GGA-PBEsol predicts that a (112̄0)-oriented CSScY surface [P6₃mc] (t_film = 5.3 Å) has a theoretical E_gap of 0.3 eV. HISS predicts that a (101)-oriented tetragonal scheelite BiO₄V surface (t_film = 4.7 Å) has a theoretical E_gap of 5.1 eV. HSE predicts that a (100)-oriented ordered In₀.₈Ga₀.₂P surface [I4̄m2] (t_film = 4.1 Å) has a theoretical E_gap of 2.2 eV. Experimentally, bulk In0.8Ga0.2P (alloy, F-43m) has a band gap of 1.54 eV (single crystal, 300 K, direct, absorption). r²SCAN gives Sr2N2Cl [C2/c] a theoretical E_gap of 0.0 eV. r²SCAN gives a (101̄0)-oriented AuNiPd₂ surface [R3̄m] (t_film = 4.0 Å) a theoretical E_gap of 0.0 eV. HSE12s gives Ni2CuAl [Pmmm] a theoretical E_gap of 0.0 eV. r²SCAN predicts that MgSe2 [C2/m] (remark: doubtful: it relaxed to a cell whose proportions differ from the given one's by over 8%) has a theoretical E_gap of 0.3 eV. GGA-PBEsol gives Al₂N₅Sc₂Y [C2/m] a theoretical E_gap of 0.7 eV.